Simulation summary

Ga2AsP(001) [zincblende (100)] grown on ZnGeP2(100), fit 4; HSE06 (remark: not checked against measurements); barrier height for holes going from Ga2AsP to ZnGeP2: 0.21 eV; barrier height for electrons going from ZnGeP2 to Ga2AsP: 0.11 eV
Y3Al5O12(110) grown on LuN(100); r²SCAN+rVV10 with HSE06 band edges; barrier height for holes going from Y3Al5O12 to LuN: -3.02 eV; barrier height for electrons going from LuN to Y3Al5O12: 2.16 eV